Calculated properties

Within r2SCAN, BaSrBiSbO6 in P-1 is found to have a distance to the next valence band of 0.10 eV.
K2Ga2Se3 in C2/m was studied in r2SCAN+rVV10, where its distance to the next valence band equals 0.83 eV.
Within r2SCAN, ordered PtSe0.25S0.75 in P-4m2 is found to have a distance to the next valence band of 0.00 eV.
ordered Sr0.5Ca0.5Se in P4/mmm was studied in r2SCAN+rVV10, where its distance to the next valence band equals 0.00 eV.
Within r2SCAN, Hf3SnO8 in P2 is found to have a distance to the next valence band of 0.02 eV.
Within r2SCAN+rVV10, Cs2AgCaBr5 in Cmc2_1 is found to have a distance to the next valence band of 0.00 eV.
sodium trihydroxozincate (NaZn(OH)3) in P4_2bc was studied in r2SCAN, where its distance to the next valence band equals 0.00 eV.
Within r2SCAN, Th2(BO4)(PO4) in P2_1/c is found to have a distance to the next valence band of 0.00 eV.
Within r2SCAN, Ga2Si2O7 in C2/m is found to have a distance to the next valence band of 0.00 eV.
KHo(SO4)2·H2O in P2_1/c was studied in r2SCAN, where its distance to the next valence band equals 0.00 eV.
Within r2SCAN+rVV10, ordered Rb0.5K0.5S in P-62m is found to have a distance to the next valence band of 0.00 eV.
Within r2SCAN, LiCoC4O4 in P-43m is found to have a distance to the next valence band of 0.00 eV.